{"formula": "Hf3RhAu2Al3", "sg": "P-62m", "case": "(10-10) surface, 11.5 Å film", "xc": "PBEsol", "surface energy [J/m2]": 2.10}
{"formula": "ordered CaSnAs0.5P0.5", "sg": "P4mm, #99", "case": "(110) face, slab thickness = 5.9 Å", "xc": "PBEsol", "surface energy [J/m2]": 0.48}
{"formula": "Mg4Zr5", "sg": "I4/mmm, #139", "case": "(100) face, slab thickness = 9.4 Å", "xc": "HSE06", "remark": "doubtful: it includes the strain energy of another functional's geometry", "surface energy [J/m2]": 1.52}
{"formula": "MnFe5Ni6", "sg": "C2/m, #12", "case": "(100) face, slab thickness = 18.2 Å", "xc": "PET-OMat-S (machine-learned potential)", "surface energy [J/m2]": 2.14}
{"formula": "Co2Ni3", "sg": "R-3m, #166", "case": "(10-11) face, slab thickness = 8.4 Å", "xc": "PET-OMat-S (machine-learned potential)", "surface energy [J/m2]": 2.49}
{"formula": "Ir2PtNiAl4", "sg": "P4mm, #99", "case": "(110) face, slab thickness = 4.2 Å", "xc": "HSE06", "remark": "doubtful: it includes the strain energy of another functional's geometry", "surface energy [J/m2]": 2.02}
{"formula": "LiNbOsSn", "sg": "F-43m, #216", "case": "(110) face, slab thickness = 8.9 Å", "xc": "HSE06", "remark": "doubtful: it includes the strain energy of another functional's geometry", "surface energy [J/m2]": 2.26}
{"formula": "Sr2Au2Bi", "sg": "Cmmm, #65", "case": "(110) face, slab thickness = 13.5 Å", "xc": "HSE06", "remark": "doubtful: it includes the strain energy of another functional's geometry", "surface energy [J/m2]": 0.80}
{"formula": "K2NiF4-type Ca2SiO4", "sg": "I4/mmm", "case": "(100) surface, 5.3 Å film", "xc": "r²SCAN+D3(BJ)", "surface energy [J/m2]": 1.67}
{"formula": "BaH2TeO2F4", "sg": "Pmn2_1, #31", "case": "(100) face, slab thickness = 12.3 Å", "xc": "SevenNet-0 (machine-learned potential)", "surface energy [J/m2]": 0.21}
{"formula": "Pd2ZnIn2", "sg": "P4/mbm, #127", "case": "(100) face, slab thickness = 3.4 Å", "xc": "r2SCAN", "surface energy [J/m2]": 1.22}
{"formula": "ordered ScAs0.5Sb0.5", "sg": "P4/mmm, #123", "case": "(110) face, slab thickness = 11.2 Å", "xc": "HISS+SOC", "remark": "doubtful: it includes the strain energy of another functional's geometry", "surface energy [J/m2]": 0.56}
{"formula": "BaSr2Zn", "sg": "P4/mmm, #123", "case": "(110) face, slab thickness = 5.6 Å", "xc": "r²SCAN+SOC", "remark": "doubtful: it includes the strain energy of another functional's geometry", "surface energy [J/m2]": 0.40}
{"formula": "Fe8Pt", "sg": "I4/mmm, #139", "case": "(100) face, slab thickness = 12.8 Å", "xc": "HSE06", "remark": "doubtful: it includes the strain energy of another functional's geometry", "surface energy [J/m2]": 1.96}
{"formula": "PdCu2", "sg": "I4/mmm", "case": "(001) surface, 4.5 Å film", "xc": "r2SCAN", "surface energy [J/m2]": 1.82}
{"formula": "AuGa", "sg": "Pnma, #62", "case": "(110) face, slab thickness = 9.3 Å", "xc": "HSE06", "remark": "doubtful: it includes the strain energy of another functional's geometry", "surface energy [J/m2]": 0.82}
{"formula": "IrSb2", "sg": "P2_1/c, #14", "case": "(001) face, slab thickness = 12.2 Å", "xc": "rMS-RPBEl", "remark": "doubtful: it includes the strain energy of another functional's geometry", "surface energy [J/m2]": 1.03}
{"formula": "Ba2NH", "sg": "P-3m1", "case": "(11-20) surface, 7.7 Å film", "xc": "MS1", "surface energy [J/m2]": 0.37}
{"formula": "ordered PbSe0.4Te0.6", "sg": "R-3m, #166", "case": "(11-20) face, slab thickness = 6.7 Å", "xc": "r²SCAN+rVV10", "surface energy [J/m2]": 0.61}
{"formula": "CoPt3", "sg": "Pm-3m, #221", "case": "(111) face, slab thickness = 11.1 Å", "xc": "SCAN+rVV10", "remark": "doubtful: it includes the strain energy of another functional's geometry", "surface energy [J/m2]": 1.50}
{"formula": "Sr2GeN2", "sg": "Cmce, #64", "case": "(110) face, slab thickness = 9.7 Å", "xc": "PBEsol", "surface energy [J/m2]": 0.82}
{"formula": "CaMg4Ag2", "sg": "P42/mnm", "case": "(001) surface, 6.8 Å film", "xc": "LDA", "remark": "doubtful: it includes the strain energy of another functional's geometry", "surface energy [J/m2]": 1.05}
{"formula": "La2Rh2Bi", "sg": "P4/mbm", "case": "(100) surface, 11.5 Å film", "xc": "PET-OMAD-S (machine-learned potential)", "surface energy [J/m2]": 0.97}
{"formula": "Pt4Ni5", "sg": "I4/mmm", "case": "(100) surface, 11.7 Å film", "xc": "PBEsol", "surface energy [J/m2]": 2.47}
{"formula": "Ca4RhAu3", "sg": "R-3m, #166", "case": "(10-10) face, slab thickness = 5.7 Å", "xc": "HSE06", "remark": "doubtful: it includes the strain energy of another functional's geometry", "surface energy [J/m2]": 0.70}
{"formula": "Na2TlAs", "sg": "P2_1/m, #11", "case": "(010) face, slab thickness = 4.5 Å", "xc": "optPBE-vdW", "remark": "doubtful: it includes the strain energy of another functional's geometry", "surface energy [J/m2]": 0.39}
{"formula": "TaRuFeAl", "sg": "F-43m", "case": "(110) surface, 17.0 Å film", "xc": "r²SCAN+rVV10", "remark": "doubtful: the cells may be in different spin or electronic states, so their differences needn't come from the stated change", "surface energy [J/m2]": 3.35}
{"formula": "RhNi4Al5", "sg": "P4/mmm", "case": "(110) surface, 4.1 Å film", "xc": "r²SCAN+rVV10", "remark": "doubtful: it includes the strain energy of another functional's geometry", "surface energy [J/m2]": 2.10}
{"formula": "Cs4RbCuSb2", "sg": "R-3m", "case": "(10-10) surface, 9.1 Å film", "xc": "HSE06", "remark": "doubtful: it includes the strain energy of another functional's geometry", "surface energy [J/m2]": 0.21}
{"formula": "SnTe3", "sg": "P4/mmm", "case": "(110) surface, 15.7 Å film", "xc": "PBEsol", "remark": "doubtful", "surface energy [J/m2]": 0.20}
{"formula": "Th2N2S", "sg": "P-3m1, #164", "case": "(11-20) face, slab thickness = 8.0 Å", "xc": "r2SCAN", "surface energy [J/m2]": 1.30}
{"formula": "silver mercury iodide", "sg": "I-42m, #121", "case": "(101) face, slab thickness = 22.6 Å", "xc": "PET-MAD-S 1.6 (machine-learned potential)", "surface energy [J/m2]": 0.11}